crystal & system & method & remark & HOMO level of the slab before the etch step (E_vac = 0) [eV] & vacuum-referenced lowest unoccupied eigenvalue of the slab prior to the step [eV] & difference in outward supercell dipole between the transition state and the starting surface (TS minus surface) [e Å] \\
\hline
bare rutile GeO2(110) & etch step CHF3(g) → CHF2 (on 1 O) + F (on 1 Ge) (CHF3 breaking its C-F bond), 1.07 nm² cell & r2SCAN+rVV10 & sensitive to the slab's thickness & -8.28 & -6.02 & 0.70 \\